Simulation summary

r2SCAN meta-GGA gives an O vacancy with added 2 H near the interface of amorphous HfO2 on amorphous InGa3Zn2O8 (1.0 Å into the amorphous HfO2 from interface 1) (remark: one site in one model; one charge is only metastable; the passivant doesn't stay bonded at the defect; the same calculation in HSE06 missed its lab check) an ε(+3/+2) − E_VBM, a-InGa₃Zn₂O₈ of -0.08 eV. HSE06 hybrid DFT predicts that interstitial O near the interface of amorphous Al2O3 on amorphous InGa3Zn2O8 (0.9 Å into the amorphous InGa3Zn2O8 from interface 2, bonded to 1 Al + 1 Ga + 1 O at charge +2, bonded to 1 Ga + 1 In + 1 Zn at charge -2) (remark: one site in one model; a metastable level; the glass itself may hold the carrier; this method missed its lab check) has an ε(+2/+1) − E_VBM, a-InGa₃Zn₂O₈ of 0.95 eV, a (+2/+1) charge transition level below the CBM of amorphous InGa₃Zn₂O₈ of 1.91 eV, an ε(+2/+1) − E_VBM, a-Al₂O₃ of 0.57 eV, a (+2/+1) charge transition level below the CBM of amorphous Al₂O₃ of 4.87 eV, an ε(+1/0) − E_VBM, a-InGa₃Zn₂O₈ of 0.66 eV and a (+1/0) charge transition level below the CBM of amorphous InGa₃Zn₂O₈ of 2.20 eV.